{"compound": "adsorbate-free W(110)", "system": "N atom (bonded to N and O, and to 2 W of the surface) of intact adsorbed N2O, adsorption density 0.88 nm⁻²", "method": "r2SCAN ΔSCF on r2SCAN+rVV10 geometries", "remark": "its lab check passed, but had no case like this; at best metastable, as a reacted form is lower", "BE(N 1s) relative to the Fermi edge with single-line experimental calibration [eV]": 399.86}
{"compound": "bare Pnma-NiSi(010) (shortest cell edge along b)", "system": "N atom (in C8H24N4Ta; bonded to 2 C and Ta, and to Si of the surface) of reacted Ta(NMe2)5 (split into C8H24N4Ta (on Ni and Si) and C2H6N (on Ni and Si)), adsorption density 0.44 nm⁻²", "method": "PBEsol ΔSCF on r2SCAN+rVV10 geometries", "remark": "its lab check passed, but had no case like this; the thin slab distorts; the surface is metastable, as it has a lower form; other products may be lower", "BE(N 1s) relative to the Fermi edge with single-line experimental calibration [eV]": 399.84}
{"compound": "bare (0001) face of beta-Si3N4", "system": "surface N atom (bonded to 3 Si, and to Si of the adsorbate; level with the adsorbate-free surface's top heavy atom) beside intact adsorbed SiMe2(NMe2)2, adsorption density 0.67 nm⁻²", "method": "HSE06 ΔSCF on r2SCAN+rVV10 geometries", "remark": "its lab check passed, but had no case like this; the surface is metastable, as it has a lower form; at best metastable, as a reacted form is lower", "N 1s binding energy (referenced to the vacuum level of the adsorbate-free surface, calibrated to one measured line) [eV]": 403.57, "N 1s binding energy shift relative to the substrate peak [eV]": 0.91}
{"compound": "bare hexagonal La2O3(0001) surface", "system": "N atom (bonded to 2 C and Hf, and to La of the surface; one of 3 alike) of intact adsorbed Hf(NMe2)4, adsorption density 0.83 nm⁻²", "method": "r2SCAN ΔSCF on r2SCAN+rVV10 geometries", "remark": "its lab check passed, but had no case like this; a little less sure, as it converged slowly", "N 1s binding energy (referenced to the vacuum level of the adsorbate-free surface, calibrated to one measured line) [eV]": 402.41}